First-principles data

Sc<sub>2</sub>ZrTaReOs<sub>3</sub> (001) surface [Pmm2] by DFT (r2SCAN) -> surface formation energy 2.68 J/m²